Q: What does DFT (PBE) give for wurtzite Si0.5Ge0.5 [P6_3mc] (remark: doubtful: it includes the strain energy of another functional's geometry)?
A: The E − E(I-4m2) is 19.34 meV atom⁻¹.

Q: What does GFN1-xTB (tight binding) give for SnGe [P63/mmc]?
A: The E − E(I-4m2) is -16.80 meV atom⁻¹.